| Formula | Space group | System | Functional | Remark | Result |
|---|---|---|---|---|---|
| tetragonal calcium zinc germanide (CaZn4Ge3) | P4/mmm | Sn at the Ge position (SnGe) (8-fold site), 1 in 12 | r²SCAN | - | density of states N(E) averaged over approximately EF ± 0.4 eV 0.172 states/eV per atom |
| intermetallic CaRuSn | - | slab model of the (100) surface, about 9 Å thick (on the ordered crystal's own axes), with Sr for the outermost Ca | HSE | - | density of states N(E) averaged over approximately EF ± 0.2 eV 0.339 states/eV per atom |
| cubic barium copper silicide (BaCuSi) | P213 | neutral Cu on the Si site (CuSi), 24-atom cell, from the pure elements | GGA-PBEsol | - | formation energy 0.97 eV |
| NaCl-type indium phosphide | - | - | r²SCAN | - | a 5.495 angstrom |
| triclinic strontium hafnium titanium oxide (Sr4Hf3TiO12) | P-1 | - | HSE | - | calculated largest energy gap near the Fermi level 4.409 eV; calculated E_gap (HOMO-LUMO) 4.409 eV |
| CuMo7N8 | Aem2 | middle pair | GGA-PBEsol | doubtful: the reference from which the result counts may be unsound | pairwise interaction energy ΔE_int (positive = repulsive) 0.044 eV |
| HgS | P42/mnm | (110) surface, 12.7 Å film | Stillinger-Weber (force field) | - | surface energy γ 0.57 J m⁻² |
| monoclinic yttrium scandium indium telluride (YSc2In3Te6) | C2/m | - | GGA-PBEsol | - | volume per atom 29.8 A^3/atom |